Computed values

romarchite (SnO), In(Sn)-N(O) associate, charge 0, Cs symmetry, atom: the defect's N, with 3 Sn and 1 In as neighbours
functional: r²SCAN
Einstein frequency along the stiffest axis (all other atoms fixed): 541 cm⁻¹
Einstein-oscillator wavenumber ν̃_E for one atom vibrating along its second-stiffest axis in an otherwise rigid lattice: 529 cm⁻¹
lowest vibrational wavenumber from the single-atom partial Hessian (all other atoms frozen): 434 cm⁻¹

hafnon (HfSiO₄), Al(Si)-v(O) associate, charge 0, spin 1/2, about Cs symmetry, nucleus: Hf with 7 O at 2.06 to 2.21 Å, 3.05 Å from the atom with the most spin
functional: DD-PBE0 on HSE06 geometries
remark: the isotropic part lacks core polarization
A_iso(¹⁷⁷Hf): 10.5 MHz
¹⁷⁷Hf dipolar HFC A_dip (A∥ = A_iso + 2A_dip): 4.46 MHz

gas-phase addition reaction of MoO₂Cl₂ with GeH₄ giving Mo(GeH₃O)(OH)Cl₂
functional: ωB97X-D3(BJ)
singlet TS entropy relative to isolated reactants (T = 298 K, p = 1 bar): -145.0 J/(mol K)
ΔE_ZPE (singlet TS minus separated reactants): 0.0 kJ mol⁻¹

InAl7N8 (Cm), interstitial Pt, an ordered alloy
functional: DD-RSH-CAM
remark: a further charge may be stable; a lower state may be missing; this method missed its lab check
highest stable defect charge state: 4 e
lowest value of q among the stable charge states: 0.00 e

(0001)-oriented α-Al₂O₃ with a hydroxylated surface (15.3 bridging OH sites/nm²), band of the symmetric Mo-F stretch of F bonded to Mo (one mode per cell) at the reacting site before the step O-H* + (O)2MoF4* → (O)3MoF3* + HF (earlier: MoF6 binds at O-H and loses F as HF, then the grafted group loses F as HF to another O-H), 1.4 nm² cell
functional: GGA-PBEsol
⟨d⟩ of the stretching bonds: 1.890 Å

HfF4(100), reaction Hf(dmae)* + F* + Hdmae(g) → Hf(dmae)2* + HF(g) (dmae = 2-dimethylaminoethoxide) at a top Hf atom (originally bonded to 6 F), 1.52 nm² cell
functional: HSE06-D3(BJ)//r2SCAN+rVV10
remark: not checked against measurements; a state may be metastable
reaction energy of the ligand's uptake: 0.15 eV

rhombohedral YOF, Be(Y)
functional: HSE06
distance between Be and its nearest neighbor O in the +3 charge state: 1.58 Å
Be displacement from the ideal lattice site, charge state +3: 1.09 Å
distance between Be and its nearest neighbor O in the +2 charge state: 1.56 Å
Be displacement from the ideal lattice site, charge state +2: 1.08 Å
distance between Be and its nearest neighbor O in the +1 charge state: 1.59 Å
Be displacement from the ideal lattice site, charge state +1: 0.80 Å

sinoite (Si₂N₂O), vanadium-on-Si substitution, charge -2, spin 3/2, about C1 symmetry, nucleus: Si with 1 O at 1.64 Å and 3 N at 1.65 to 1.75 Å, 3.1 Å from the atom with the most spin
functional: PBEsol on HSE06 geometries
remark: the isotropic part lacks core polarization
²⁹Si isotropic hyperfine coupling constant: -12.2 MHz
²⁹Si dipolar hyperfine coupling T (A∥ = a_iso + 2T): -0.54 MHz

interstitial F in amorphous In-Ga-Zn oxide (In:Ga:Zn = 3:1:1), at a site where it rests at charge -1 as a fluoride ion, with F bonded to In at 2.20 Å, In at 2.25 Å, Zn at 2.26 Å, Fermi level at the conduction band minimum, against ½F2
functional: HSE06 (relaxed in HSE06)
remark: a learned potential made the glass; not checked against measurements; one site in one model
formation energy of the defect in the -1 charge state: -2.66 eV

adsorbate-free RuAl(110), ordered monolayer of the thiol C2H6S (R-SH → RS* + ½ H2, R = ethyl), 3.19 molecules per nm², 2 per cell
functional: optB88-vdW on rev-vdW-DF2 geometries
remark: this kind of calculation missed its lab check; r2SCAN+rVV10's magnetism here may be an artefact; such changes were mostly too negative; noisy by about 0.05 eV
overlayer-induced change in work function ΔW: -1.04 eV

p(2×1)-O/Mo(110) (0.5 ML, threefold hollow), C atom (in C13H17HfO; bonded to 3 H and C; 3.0 Å above the adsorbate-free surface's top heavy atom) of reacted Hf(MeCp)2Me(OMe) (split into C13H17HfO (on Mo and O) and CH3 (on Mo)), coverage 0.55 per nm²
functional: r2SCAN ΔSCF on r2SCAN+rVV10 geometries
remark: not checked against measurements; other products may be lower
core-level C 1s binding-energy shift (relative to C bonded to 3 H and C in gaseous Hf(MeCp)2Me(OMe), after adding the adsorbate-free surface's work function): -0.28 eV
initial-state part of the C 1s shift (relative to C bonded to 3 H and C in gaseous Hf(MeCp)2Me(OMe), after adding the adsorbate-free surface's work function): 1.15 eV
final-state (screening) part of the C 1s shift (relative to C bonded to 3 H and C in gaseous Hf(MeCp)2Me(OMe), after adding the adsorbate-free surface's work function): -1.43 eV

GaN, Sn(Ga)-Fᵢ associate, charge 0, Cs symmetry, local vibrational mode: the highest of 6, mostly of atoms other than the defect's F
functional: PBEsol at r2SCAN's lattice
mode frequency (harmonic): 787 cm⁻¹

amorphous In-Ga-Zn oxide (In:Ga:Zn = 1:3:6), O atom (bonded to 2 Ga and 2 Zn at 1.90 to 2.32 Å), defect-free, quenched sample 8
functional: HSE06 on r2SCAN geometries
remark: such values missed their lab check; a learned potential made the glass
¹⁷O quadrupolar coupling constant C_Q: -4.08 MHz

unsupported 6-cation-layer (001) slab cleaved from ferroelectric o-Hf₀.₅Zr₀.₅O₂ (Pca21), polar axis c, Hf and Zr in alternate planes, with 1 × (3 O replaced by 2 N) on each face per 26 Å² cell, faces named by its polarization as cut
functional: r2SCAN+rVV10
remark: not checked against measurements; the film left that phase as it relaxed, and what it became depends on the search
cation interlayer distance d_3,4, counted from the positive polar face: 2.625 Å

thallium-doped R3m InGaZnO₄ with a dopant concentration of 1.4×10²¹ cm⁻³ (11.1% of the zinc sites), crystal with Ga and Zn in separate layers, periodic array of neutral dopants, at the undoped r2SCAN lattice, no spin-orbit coupling
functional: r²SCAN
remark: not checked against measurements
doping-induced valence band edge shift (aligned at the host cores): -0.101 eV
spectral weight retained by the valence band edge: 92 %
proportion of the VBM wavefunction residing on Tl: 0.7 %
change in CBM energy due to doping, with the host atom cores as reference: -0.296 eV
Bloch spectral weight of the CB edge: 90 %
Tl contribution to the conduction band minimum: 10 %

Cu (Fm-3m), Co-S pair (Co on Cu's site and S on Cu's site), 108-site supercell
functional: r²SCAN
remark: this method missed its lab check on indium's pairs in Cu and Ag; a lower filling of the d orbitals may be missing
binding energy of the lowest-energy configuration found (positive = attractive): 0.027 eV

cubic Mo₃Si (Pm3̄n), suspended (100)-oriented film, 0.92 nm in thickness,, 7 atomic layers, both faces Mo/Si-terminated, 300 K, current along the more conductive in-plane <100> axis
functional: r²SCAN
remark: not checked against measurements
ballistic-limit G/W: 8.51 G₀/nm
area-specific ballistic conductance G_bal/A: 0.719 ×10¹⁵ S/m²
(G_bal/A)/(G_bal/A)_bulk: 0.871
CRTA conductivity divided by the bulk value at identical τ: 0.581

diamond cubic Si (Fd-3m), Ga on Si's site next to interstitial Cr, charge 0, spin 5/2, about C3v symmetry, nucleus: Si with 3 Si at 2.34 to 2.39 Å, 1 Ga at 2.47 Å and 1 Cr at 2.74 Å, 2.74 Å from the atom with the most spin, mean of 3 alike
functional: r2SCAN on HSE06 geometries
Voronoi atomic spin population ρ: 0.064 electrons

decomposition of surface-bound SiHCl₃ to surface-bound SiHCl₂ and Cl on Si-terminated CoSi₂(111) bearing an Cl precoverage of 9.0 per nm², 1.12 nm² cell
functional: harmonic transition-state theory on RPBE//rev-vdW-DF2
remark: the barrier may be too high, as the path starts above the reactants' lowest state; the saddle has no imaginary mode on a rigid slab; may include a further rebuilding of the surface; the saddle is mainly another motion than the bond's breaking
log10 of the probability of reaction per impinging gas molecule at 300 °C, provided the layer does not block it: -51.1

low-density amorphous InGaZnO₄ (4.75 g/cm³), In atom (neighbours O at 2.09, 2.09, 2.25 and 2.34 Å; H at 1.74 Å; nearest metal Zn at 3.03 Å; 1.74 Å from the defect) at two interstitial H from a split H2 (charge 0; as one H on metal and a hydroxyl; the metals nearest to either H are In at 1.7 Å, Zn at 2.4 Å, Zn at 2.4 Å, In at 2.8 Å and Zn at 3.4 Å)
functional: HSE06 on r2SCAN geometries
remark: such values missed their lab check, which had only other elements; a learned potential made the glass; the structure isn't a minimum in HSE06
¹¹⁵In nuclear quadrupole coupling constant (C_Q): -384 MHz
quadrupolar asymmetry: 0.69

CH3 adsorbed on Co/Si-terminated CoSi(100) precovered with 6.8 CH3 per nm², 1.17 nm² cell
functional: rev-vdW-DF2
remark: this method missed its lab check on clean surfaces; the layer rearranges into a higher form than its reference, and a lower one may exist
adsorption energy ΔE_ads (exothermic negative): -1.53 eV
adsorption energy penalty vs. the clean surface (positive = weaker binding): 0.77 eV

amorphous In-Ga-Zn oxide (In:Ga:Zn = 2:3:1), O atom (of a hydroxyl; neighbours In at 2.14 Å (which has 5 O), In at 2.37 Å (6 O), In at 2.43 Å (5 O); H at 0.986 Å; 0.99 Å from the defect) at interstitial H (charge +1; as a hydroxyl; nearest metals In at 2.5 Å, In at 2.6 Å, In at 2.8 Å, In at 2.9 Å and Ga at 3.1 Å), 1 eV broadening, energy scale calibrated to ZnO's measured peak
functional: LAK with a full core hole on r2SCAN geometries
remark: not checked against measurements; a learned potential made the glass
peak absorption cross section at the oxygen K edge (1st peak out of 2): 1.54 Mb
peak absorption cross section at the oxygen K edge (2nd peak out of 2): 0.67 Mb

an O vacancy near the interface of SiO2 on Si(001) (model 3), 5.7 Å into the amorphous SiO2 from interface 1, total charge 0, reaction: Si-Si + H2O → Si-OH + H-Si
functional: r2SCAN+rVV10 + transition-state theory with a kT/h prefactor
remark: one path at one site in one model; not checked against measurements
log10(kf/s⁻¹) with zero-point energy correction at 125 °C: -3.4
log10(kf/s⁻¹) with zero-point energy correction at 400 °C: 3.5
log10(k_reverse [s⁻¹]) at 125 °C, incl. ZPE: -26.3
log10(k_reverse [s⁻¹]) at 400 °C, incl. ZPE: -10.0

α-quartz SiO2(0001) with 9.7 geminal silanols per nm², etch step (*O)SiCl3 + HCl(g) + H2O(g) → *OH + H2O(g) + SiCl4(g) (HCl breaking the last Si-O back bond, with H2O as the proton's relay; once the site has reacted with 1 HCl), 1.44 nm² cell
functional: r2SCAN+rVV10
remark: this method missed its lab check on barriers; a higher saddle may lie on the way; a proton is already shared or passed in the adsorbed state
energy barrier from the adsorbed reactants to the transition state: 1.40 eV

subsurface interstitial N under the Si-terminated tetragonal WSi2(112) surface, the most weakly bound atom of an adsorbed layer of 9.7 N atoms/nm² (8 per cell), with the others left on the surface, most stable site up to 2.15 Å deep
functional: rev-vdW-DF2
remark: the layer reconstructs the surface, and other reconstructions may be lower
greatest distance moved by a host atom under the combined influence of the cell's N atoms: 1.76 Å
lattice distortion energy of the host per cell, induced by all N atoms together: 6.41 eV

a-In–Ga–Zn–O with cation ratio In:Ga:Zn = 5:1:6, 12 O atoms (those within 4 Å of the defect) at an O vacancy (charge +2; the missing O was bonded to 2 In and 2 Zn; nearest metals Zn at 2.2 Å, In at 2.2 Å, Zn at 2.6 Å, In at 2.6 Å and Ga at 3.3 Å)
functional: r²SCAN
remark: not checked against measurements; a learned potential made the glass; without the cell's charged background, about 0.2 eV higher per unit of positive charge
mean initial-state chemical shift in O 1s binding energy with respect to the same sites in the defect-free host: 0.19 eV

gold (111) surface, bare before adsorption, with 1.1 × 10¹⁴ O atoms/cm² adsorbed, 0.87 nm² cell
functional: r2SCAN+rVV10
⟨Q_Bader⟩ for added O bound to 3 Au at an fcc site: -0.82 e
⟨d(O–Au)⟩ for added O with 3-fold Au coordination in an fcc hollow: 2.119 Å

amorphous In-Ga-O with In:Ga = 1:1, Ga atom (with a share of the trapped electrons; neighbours O at 1.85, 1.89 and 1.96 Å; nearest metal In at 2.63 Å; 1.43 Å from the defect) at an O vacancy (charge 0; the missing O was bonded to 1 In and 2 Ga; nearest metals Ga at 1.4 Å, In at 1.9 Å, Ga at 2.2 Å, In at 3.6 Å and Ga at 3.7 Å)
functional: r²SCAN
remark: such values missed their lab check; a learned potential made the glass
⁷¹Ga QCC (C_Q): 23.8 MHz
quadrupolar asymmetry: 0.57

β-Si₃N₄(0001) passivated by 6.0 NH₂ and 6.0 NH per nm², etch step (*N)2(*NH)Si(NH2) + HF(g) + NH3(g) → (*N)(*NH)SiF(NH2) + *NH + NH3(g) (HF breaking the Si-N back bond (to *N), with NH3 as the proton's relay), 1.50 nm² cell
functional: HSE06-D3(BJ)//r2SCAN+rVV10
remark: not checked against measurements; a better way to the gas may need less
energy change on desorption of the gaseous product: 0.31 eV

a 3-atom Pt cluster on bare Ge(100), with buckled dimers (p(2×2)), lowest form found, including any reaction with the surface
functional: rev-vdW-DF2
remark: the same calculation in r2SCAN+rVV10 missed its lab check; an atom lies within the surface; it reacts with the surface, and a lower structure may well be missing
per-atom dissociation energy of the supported cluster into isolated adatoms: -0.02 eV

chd adsorbed on Ru(0001) precovered with 1.3 dmbd per nm², 1.59 nm² cell, chd: 1,3-cyclohexadiene, dmbd: 2,3-dimethylbutadiene
functional: RPBE//rev-vdW-DF2
remark: the same calculation in rev-vdW-DF2 missed its lab check on clean surfaces; the clean surface's cell may differ in width
adsorption energy penalty vs. the clean surface (positive = weaker binding): 0.37 eV

second intermediate in the aqueous oxidation of the Ge-Si bond of Ge(SiH3)(OH)F-SiH3 (a cluster model of SiGe) by HO2⁻, 3 further explicit waters, etchant at 1 mol/L, multistep oxidation; at this point: with the bond broken and nothing in its place
functional: B3LYP-D4/C-PCM
Ge–Si distance to the leaving group: 5.424 Å